We ran r2SCAN+rVV10 on Cr1 S7 Sb3 Se1 (#160) and found that its formation energy is -0.43 eV per atom.
We ran GGA-PBEsol on Co4 Ge6 Mn1 (#121) and found that its formation energy is -0.20 eV per atom.
When Au1 In1 Te2 (#4) is calculated with PET-MAD-S 1.6+D3(BJ) (machine-learned potential), the formation energy is -0.24 eV per atom.
We ran PET-OMat-S (machine-learned potential) on Ag2 Hg1 S4 Si1 (#31) and found that its formation energy is -0.34 eV per atom.